Simulation summary

1. adsorbate-free Mo(110), C atom (in C2H5S; bonded to 2 H, C and S) of the adsorbed product of the step EtSH → SEt* + H* (EtSH dissociates at a bond to H), coverage 0.89 × 10¹⁴ cm⁻²: r²SCAN on r²SCAN+rVV10 geometries (remark: the product may have lower forms) net Bader charge of the carbon atom in the ground state -0.07 e, Bader atomic charge q(C) in the core-hole final state, hole charge counted -1.05 e, number of electrons gained by the adsorbate on core-hole formation from Bader analysis, which overestimates the charge transfer 0.72
2. gaseous Ru(PF3)5: PBE0-D3(BJ) permanent dipole moment 0.01 D, E(HOMO) -7.51 eV, computed E_gap (HOMO-LUMO) 6.12 eV, E_ZPVE 143.1 kJ mol⁻¹, molar entropy under standard conditions of pressure, 298 K 707 J/(mol K), harmonic frequency of the mode with the highest IR intensity 929 cm-1